First-principles data

compound	symmetry	system	functional	result
BaCaGa2Si2	P63/mmc	neutral Si vacancy, 36-atom cell	GGA-PBEsol	density of states within about 0.4 eV of the Fermi energy 0.416 states/eV per atom
MgMnAu₁₄	No. 123	neutral hydrogen interstitial, simulation box of 32 atoms	BEEF-vdW	density of states within about 0.4 eV of the Fermi energy 0.330 states/eV per atom; spin polarization near the Fermi level -15.77 %; M_tot per cell 8.838 Bohr magnetons; largest atomic spin magnetic moment 4.125 Bohr magnetons